Simulation summary

rev-vdW-DF2 with HSE06 band edges run on In3AlAs4 (space group P-43m), Ta on In's site, an ordered alloy, with the pure elements as reservoirs (remark: not checked against measurements) finished: defect formation energy E^f for a mid-gap Fermi level = 1.67 eV, most stable charge state with the Fermi level at midgap = 2 e
HSE06-D3(BJ)//r2SCAN+rVV10 run on 2×1-reconstructed Si0.5Ge0.5(100) surface, one Cl per dimer atom, etch step (*Ge)2GeCl2 → the surface without it + GeCl2(g) (GeCl2 leaving; once the site has reacted with 1 Cl2), at a site where one Ge atom starts bonded to Cl at 2.14, Cl at 2.25, Ge at 2.43, Ge at 2.53 Å, 1.22 nm² cell (remark: not checked against measurements; includes the strain of a crowded layer; one random arrangement of the alloy) finished: ΔE to the adsorbed final state, prior to desorption = 0.59 eV
r2SCAN+rVV10 on rev-vdW-DF2 geometries run on Au/1H-TaS2 free-standing monolayer with one S2 double vacancy, both S atoms of a column removed (one Au atom) (remark: not checked against measurements; leaving the opening costs more; noisy, as this method makes the sheet falsely magnetic) finished: out-of-plane migration barrier through the layer from the landing site = 1.04 eV
r2SCAN run on a-InGaZnO (In:Ga:Zn = 10:1:1), In atom (bonded to 5 O; 3.12 Å from the defect) at interstitial H (charge +1; as a hydroxyl; nearest metals In at 2.6 Å, In at 2.6 Å, Ga at 2.7 Å, In at 3.1 Å and Zn at 3.2 Å) (remark: such values missed their lab check, which had only other elements; a learned potential made the glass) finished: ¹¹⁵In quadrupolar coupling constant C_Q = 116 MHz, η_Q = 0.09
PBE0-D3(BJ)//ωB97X-D3(BJ) run on gaseous OsO2, name: osmium dioxide (remark: not checked against measurements) finished: adiabatic IE = 9.95 eV, vertical electron affinity EA_v = 2.60 eV, electron affinity E(optimized neutral) − E(optimized anion) = 2.80 eV
r2SCAN-D4/SMD//B3LYP-D4 with 12 explicit outer waters run on aqueous half-reaction [CrCl(H2O)5]²⁺ + e⁻ ⇌ [CrCl(H2O)4]⁺ + H2O (remark: the method's mean absolute error on like measurements is 0.30 V) finished: standard redox potential (vs. SHE) = -0.72 V
PBEsol on r2SCAN geometries run on WSi2 (space group I4/mmm), stacking fault on (110), with a shift of 1/4[1-11], under 2% tensile biaxial strain in the plane (remark: the same calculation in r2SCAN missed its lab check) finished: fault energy per unit area = 372 mJ/m²
LAK run on H_i in a supercell of m-ZrO2(010) between TiN(001) electrode slabs, 1.9 Å from the outermost atomic plane of the electrode at interface 1, 9.2×10¹³ cm⁻² (remark: one site in one model; the defect moves or rebonds away from this site; not checked against measurements) finished: E_form (E_F = electrode Fermi level, μ referenced to molecular H2) = -0.28 eV
HSE06 run on Al5W (space group No. 182), at the r2SCAN equilibrium geometry finished: ballistic conductance per unit area across the (0001) plane = 0.273 ×10¹⁵ S/m², ballistic conductance per unit area across the (10-10) plane = 0.311 ×10¹⁵ S/m², ballistic conductance per unit area across the (11-20) plane = 0.316 ×10¹⁵ S/m², ballistic conductance per unit area across the (10-11) plane = 0.298 ×10¹⁵ S/m²
ωB97M-V//ωB97X-D3(BJ) run on Ir(OH) + Cl⁺ + 2e⁻ channel in the electron ionization of gas-phase IrCl(OH) (remark: not checked against measurements) finished: 0 K thermochemical threshold energy = 17.01 eV
r2SCAN on HSE06 geometries run on 4H-carborundum, Ti-on-Si substitution, 4H polytype, charge -1, spin 1/2, on the quasi-cubic site of Si, about C1 symmetry, nucleus: Si with 4 C at 1.84 to 1.91 Å, 3.02 Å from the atom with the most spin (remark: not fully relaxed; sensitive to the k-mesh; rough, as it's sensitive to the k-mesh; the isotropic part lacks core polarization) finished: ²⁹Si isotropic hyperfine coupling constant = -51.8 MHz, axial component b of the ²⁹Si hyperfine tensor (A∥ = a + 2b) = -1.03 MHz
PW6B95-D3(BJ)//ωB97X-D3(BJ) run on entrance-channel complex of the gas-phase RhCl3 + Al(C2H5)3 → Rh(C2H5)Cl2 + Al(C2H5)2Cl exchange reaction, spin multiplicity 1 (remark: not checked against measurements; a ground state's spin is unsure) finished: enthalpy change from the free reactants at 298 K = -131.6 kJ mol⁻¹
rev-vdW-DF2 run on cyclo[CH2CH2CH2CH2CH]* → cyclo[CH2CH2CH2CHCH]* + H* on Rh(111) (remark: the saddle is mainly another motion than the bond's breaking) finished: C-H separation at the saddle point for the dissociating bond = 1.16 Å, ν_imag of the transition state (magnitude, slab frozen) = 118 cm-1, net charge on the adsorbate at the saddle point (Bader partitioning) = 0.02 e, zero-point vibrational energy correction to the forward reaction barrier = -0.02 eV
r2SCAN+rVV10 run on BPSG oxide with atomic ratios B/Si = 3/14 and P/Si = 2/14 (simulation cell Si28B6P4O75), reaction P-O + NH3 → P-NH2 + H-O of one molecule with one P-O bond, at one 1.58 Å bond picked as typical, with the attacked P bonded to 4 O, and the leaving O to 1 B and 1 P at an angle of 140° to the bond, with the molecule beside it, before it reacts (remark: the glass is a bond-switching model; other bonds change too) finished: P–O distance (attacked atom to leaving atom) = 1.56 Å, P–N distance (attacked atom to the molecule's N) = 2.96 Å, distance of the transferred hydrogen atom from the molecule's nitrogen atom = 1.02 Å, distance of the transferred hydrogen atom from the leaving oxygen atom = 3.34 Å
RPBE ΔSCF on r2SCAN+rVV10 geometries run on bare Ru(0001), C atom (in C6H18N3Ti; bonded to 3 H and N; C-N 1.44 Å) of the adsorbed product of the step Ti(NMe2)4 → Ti(NMe2)3* + NMe2*, coverage 0.99 per nm² (remark: its lab check passed, but had no case like this; the product may have lower forms; the hole is probably overscreened in this small cell) finished: C 1s core-electron binding energy (CEBE) from E_F on a scale anchored to one measured line = 285.51 eV
ωB97X-D3(BJ) run on gaseous MnI(CO)4, name: tetracarbonyliodomanganese finished: Hirshfeld charge of the manganese atom = 0.00 e, Hirshfeld charge of the iodine atom = -0.15 e, lowest carbonyl ligand Hirshfeld charge q(CO) = 0.02 e, highest q_Hirshfeld among the carbonyl ligands = 0.06 e
r2SCAN run on zirconium(IV) carbide (space group No. 225), Ru_i diffusion finished: Bader charge on Ru at the saddle point = 0.03 e, local magnetic moment on Ru in the transition state = 0.0 μ_B, relaxation volume at the saddle point = 23.0 Å^3, closest Ru-C contact in the saddle-point configuration = 1.94 Å, closest Ru-Zr contact in the saddle-point configuration = 2.15 Å
RPBE-D3//r2SCAN+rVV10 run on SiH2 on hydroxylated anatase TiO2(001) with 4.7 terminal OH per nm², molecular adsorption, coverage 0.78 nm⁻² (remark: not checked against measurements; the gap nearly closes, so it's sensitive to the cell and method; the real surface's reconstruction is left out; a bond of the surface opens) finished: electronic adsorption energy ΔE_ads, exothermic negative = -3.79 eV
PBE0-D3(BJ)//ωB97X-D3(BJ) run on gas-phase dissociative ionization e⁻ + Si(SiMe3)F2 → SiF2⁺ + SiMe3 + 2 e⁻ (remark: not checked against measurements) finished: 0 K thermochemical threshold energy = 12.17 eV
detailed balance with unit sticking on RPBE//rev-vdW-DF2 run on PhEt adsorbed on Mo(321), PhEt: ethylbenzene (remark: the same calculation in rev-vdW-DF2 missed its lab check on binding energies) finished: log10 of the desorption rate constant in s⁻¹ at 200 °C = 9.0, log10 of the desorption rate constant in s⁻¹ at 300 °C = 10.7, log10 of the desorption rate constant in s⁻¹ at 400 °C = 11.8
HSE06 run on Si2N2O (space group Cmc21), N on O's site, charge +1, spin 1, about Cs symmetry, nucleus: Si with 4 N at 1.69 to 1.77 Å, 1.77 Å from the atom with the most spin, mean of 2 alike (remark: HSE06, which gave the structure, may spread the hole too far; the isotropic part lacks core polarization) finished: ²⁹Si isotropic hyperfine coupling constant = 22.5 MHz, axial component b of the ²⁹Si hyperfine tensor (A∥ = a + 2b) = -0.39 MHz
r2SCAN run on AlN (wurtzite), Zn content 4.17% and Si content 4.17% of cation sites, cell and ions relaxed to zero stress, single Al44Zn2Si2N48 SQS cell (remark: the same calculation in r2SCAN+rVV10 missed its lab check) finished: ε_∞,⊥ = 4.24, ε_∞ parallel to c = 4.43
LAK on r2SCAN geometries run on amorphous In-Ga-Zn oxide (In:Ga:Zn = 2:1:3), Zn atom (bonded to 4 O; 3.77 Å from the defect) at an O vacancy (charge 0; the missing O was bonded to 2 In, 1 Ga and 1 Zn; nearest metals In at 1.9 Å, In at 2.2 Å, Ga at 2.4 Å, Zn at 3.0 Å and Zn at 3.4 Å) (remark: such values missed their lab check; a learned potential made the glass; includes a lasting rearrangement of the glass) finished: QCC C_Q for Zn-67 = -33.3 MHz
r2SCAN+rVV10//rev-vdW-DF2 run on the reaction SiF2I2* → SiF2I* + I* on Si-terminated PtSi(011) (axes b < a < c) (remark: not checked against measurements) finished: Δ_rE for separately adsorbed species = -1.76 eV